DFT results

According to r2SCAN meta-GGA, Ba₃AgRu₂O₉ in P-3m1, no. 164 has a field gradient Vzz (Ag) of -2.97 ×10²¹ V/m², a field gradient's asymmetry (Ag) of 0.00, a field gradient Vzz (Ru) of 1.02 ×10²¹ V/m², a field gradient's asymmetry (Ru) of 0.00, a quadrupole coupling size (Ru) of 11.3 MHz and a highest NQR line (Ru) of 3.39 MHz.